formula  symmetry  system  lab value  functional  VBM depth below vacuum [eV]
anhydrite II (CaSO4)  -  (100) facet, 10.5 Å thick layer  -  MS2  7.61
WTe2  -  sheet, under -0.75% of biaxial strain in its plane  -  revPBE  4.55
gamma-GaSe  R3m  sheet, 3 layers  GaSe (phase not stated): ionisation energy 5.4 eV  HSE06@PBE  5.64
CdZnTe2  I-42d  (110) facet, 11.1 Å thick layer  -  PBEsol  5.20
rocksalt ScN  -  (001) facet, 9.0 Å thick layer  -  PBE  3.54
ilmenite MgSnO3  -  (11-20) facet, 10.5 Å thick layer  -  HSE06@PBE  8.09
TiO2  Pnma  (010) surface, 3.7 Å film  TiO2 (anatase, I41/amd): ionisation energy 7.3 eV (valence band maximum relative to vacuum)  HSE06  8.91
GeSiO4  Pc  (010) facet, 5.1 Å thick layer  -  PBEsol  8.28
WSe2  -  free-standing 2D crystal  -  r2SCAN  5.32
M'-YTaO4  -  (010) facet, 16.3 Å thick layer  -  PBE  7.60
HfSSe  C2/m  free-standing 2D crystal, 2-layer stack  -  PBE  5.87
Cd4HgS5  R3m  (11-20) facet, 6.2 Å thick layer  -  PBEsol+D3(BJ)  5.67